* step Cu(CH₃N(CH₃)CH₂CH(CH₂)O)* → Cu* + CH₃N(CH₃)CH₂CH(CH₂)O* on the Al-terminated θ-CuAl₂(001) surface: r2SCAN+rVV10//rev-vdW-DF2 (remark: this method puts whole depositions too far uphill; the surface itself rearranges) reaction energy relative to isolated adsorbed species, without coadsorbate interactions -0.15 eV
* the reaction RuOF* → RuF* + O* on Ru(0001): optB88-vdW//rev-vdW-DF2 (remark: this method puts whole depositions too far uphill) reaction energy relative to isolated adsorbed species, without coadsorbate interactions -0.78 eV
* the reaction SiH2F* → SiHF* + H* on Si-terminated CoSi2(111): rev-vdW-DF2 (remark: not checked against measurements) reaction energy relative to isolated adsorbed species, without coadsorbate interactions -0.32 eV
* reaction Ni(Me-amd)2* + H* → Ni(Me-amd)* + HMe-amd* on Si-terminated NiSi2(111), HMe-amd: N,N'-dimethylacetamidine, Me-amd: N,N'-dimethylacetamidinate: rev-vdW-DF2 (remark: this method puts whole depositions too far uphill) reaction energy relative to isolated adsorbed species, without coadsorbate interactions -0.73 eV
* C2(ads) → 2 C(ads) on IrAl(110) (Al/Ir termination): r2SCAN+rVV10//rev-vdW-DF2 (remark: not checked against measurements) reaction energy relative to isolated adsorbed species, without coadsorbate interactions 1.42 eV
* SiBr₂N(CH₃)₂* → N(CH₃)₂* + SiBr₂* on Si-terminated NbSi₂(101̄2): optB88-vdW//rev-vdW-DF2 (remark: not checked against measurements) reaction energy relative to isolated adsorbed species, without coadsorbate interactions 0.15 eV
* SiCl₂OH* dissociation to SiClOH* + Cl* over the Ru/Si-terminated CsCl-type RuSi(110) slab: RPBE//rev-vdW-DF2 (remark: not checked against measurements) reaction energy relative to isolated adsorbed species, without coadsorbate interactions 0.47 eV
* the reaction cyclo[CCHCHCHCH]* → cyclo[CCCHCHCH]* + H* on Al/Co-terminated CoAl(110): rev-vdW-DF2 (remark: not checked against measurements) reaction energy relative to isolated adsorbed species, without coadsorbate interactions -0.44 eV
* reaction Ir(MeCp)(cod)* → Ir(MeCp)* + cod* on Ir(111), cod: 1,5-cyclooctadiene: rev-vdW-DF2 (remark: this method puts whole depositions too far uphill) reaction energy relative to isolated adsorbed species, without coadsorbate interactions -2.14 eV
* Rh(C₂H₄)(CO)₂* fragmentation step giving Rh(CO)₂* + C₂H₄* on a RhAl(110) slab with an Al/Rh mixed termination: rev-vdW-DF2 (remark: this method puts whole depositions too far uphill) reaction energy relative to isolated adsorbed species, without coadsorbate interactions -0.14 eV
* CHC(O)CH₂O(ads) → CHC(O)CHO(ads) + H(ads) on the Cu(111) surface: optB88-vdW//rev-vdW-DF2 (remark: not checked against measurements) reaction energy relative to isolated adsorbed species, without coadsorbate interactions 0.29 eV
* PSG with a 1:8 P:Si atomic ratio (modeled as Si₃₂P₄O₇₄), reaction Si-O + H2 → Si-H + H-O of one molecule with one Si-O bond, at one 1.63 Å bond picked for a low transition state, with the attacked Si bonded to 4 O, and the leaving O to 2 Si at an angle of 127° to the bond: rev-vdW-DF2 on r2SCAN+rVV10 geometries (remark: the same calculation in r2SCAN+rVV10 missed its lab check on reaction energies; the glass is a bond-switching model) overall reaction energy from the free gas molecule and guest-free glass to the product (negative if downhill) 0.98 eV
* amorphous Al2O3 with 7.2 OH per nm², reaction iPrOH → OiPr* + H* (by O-H scission; iPrOH = isopropanol), 1.11 nm² cell: ωB97M-V//r2SCAN+rVV10 (remark: not checked against measurements; one patch of a glass that a learned potential made; the product is barely a minimum; the slab has a lower form) ΔE, separated reactants → adsorbed products -0.61 eV
* CH₂CCHC(ads) → CHCCHC(ads) + H(ads) on the Rh(111) surface: r2SCAN+rVV10//rev-vdW-DF2 (remark: not checked against measurements; the slab's lower magnetic state isn't used) reaction energy relative to isolated adsorbed species, without coadsorbate interactions -0.07 eV
* methylated a-SiO₂ representing SiOCH, with surface densities of 2.8 nm⁻² for Si-CH₃ and 1.4 nm⁻² for OH, reaction O-H* + SiMe3(OMe) → O-SiMe3* + MeOH (SiMe3(OMe) = methoxytrimethylsilane), 1.45 nm² cell: r2SCAN+rVV10 (remark: not checked against measurements; one patch of a glass that a learned potential made; the slab may have a lower form) ΔE, separated reactants → adsorbed products -0.89 eV, reaction energy from the separated reactants to the separated products -0.43 eV, desorption energy of the gaseous by-product 0.46 eV
* the reaction SiF2CH3* → CH3* + SiF2* on Si-terminated tetragonal WSi2(112): optB88-vdW//rev-vdW-DF2 (remark: not checked against measurements) reaction energy relative to isolated adsorbed species, without coadsorbate interactions -0.09 eV
* clean Mo(110) surface, reaction InMe3 → InMe2* + Me* (InMe3 = trimethylindium) at a full inhibitor layer of (dimethylamino)trimethylsilane (bound by SiMe3(NMe2) → SiC5H14N* + ½ H2; 2.0 per nm²), 1.54 nm² cell: r2SCAN+rVV10 (remark: not checked against measurements; other bonds change too; the inhibitors move aside, over an unknown barrier) ΔE, separated reactants → adsorbed products -2.09 eV
* a-Si:H supercell of composition H₁₂Si₁₀₈ (hydrogen atomic fraction 10%), reaction Si-H + H2 → Si-H + H2 of one molecule with one Si-H bond, at one 1.49 Å bond picked for a low transition state, with the attacked Si bonded to 2 H and 2 Si, and the leaving H to 1 Si: r2SCAN+rVV10 (remark: this method missed its lab check on reaction energies; a learned potential made the glass; some cells of the glass have a lower form; an exchange, so it measures only a rearrangement of the glass) E(reacted glass) + E(gas-phase by-product) − E(pristine glass) − E(gas-phase reactant) 0.00 eV
* conversion of H₂* + Cl* to HCl* + H* over δ-Ni₂Si(100) with Ni termination (b the shortest axis, c the longest): r2SCAN+rVV10//rev-vdW-DF2 (remark: not checked against measurements) reaction energy relative to isolated adsorbed species, without coadsorbate interactions 1.20 eV
* (001)-oriented silicon with an otherwise bare 2×1 surface and rebonded SB step edges, reaction H* + H* → H2(g) (recombinative desorption) at two neighbouring rebonded atoms at a step's foot (Ge-H and Ge-H), 4.73 nm² cell: rev-vdW-DF2//r2SCAN+rVV10 (remark: not checked against measurements; a structure isn't fully relaxed; the steps were kept buckled, though a level form with spins is lower in some methods) E_rxn to fully separated products 1.08 eV, ΔE_r to the adsorbed product state, prior to desorption 1.01 eV, desorption energy of the gaseous product 0.07 eV
* a-GeS₂, reaction S-S + HF → S-F + H-S of one molecule with one S-S bond, at one 2.06 Å bond picked for a low transition state, with the attacked S bonded to 2 S, and the leaving S to 1 S and 1 Ge at an angle of 96° to the bond: rev-vdW-DF2 on r2SCAN+rVV10 geometries (remark: the same calculation in r2SCAN+rVV10 missed its lab check on reaction energies; a learned potential made the glass) overall reaction energy from the free gas molecule and guest-free glass to the product (negative if downhill) 1.20 eV
* surface reaction CH₃CH₂CH₂CH(a) → CH₃CH₂CH₂C(a) + H(a) on the Si termination of TiSi(210) (unit cell axes b < c < a): RPBE//rev-vdW-DF2 (remark: not checked against measurements) reaction energy relative to isolated adsorbed species, without coadsorbate interactions 0.45 eV
* the reaction AlH2(N(CH3)3)* → AlH2* + N(CH3)3* on Al-terminated RuAl(100): r2SCAN+rVV10//rev-vdW-DF2 (remark: this method puts whole depositions too far uphill) reaction energy relative to isolated adsorbed species, without coadsorbate interactions 0.03 eV
* amorphous TiO₂ with 4.1 OH sites per square nanometer on which Ru(PhEt)(Et-chd) has chemisorbed by Ru-O bond formation and H transfer from surface O-H to the Et-chd ligand, reaction Ru(PhEt)(Et-chd·H)* + H2 → RuH(PhEt)* + Et-chd·H2, 1.46 nm² cell: rev-vdW-DF2//r2SCAN+rVV10 (remark: not checked against measurements; one patch of a glass that a learned potential made; the precursor's own reaction is doubtful) ΔE, separated reactants → adsorbed products 0.04 eV, reaction energy from the separated reactants to the separated products 0.59 eV, ΔE_r for non-interacting reactants going to non-interacting products, with the surface annealed 0.08 eV, desorption energy of the gaseous by-product 0.55 eV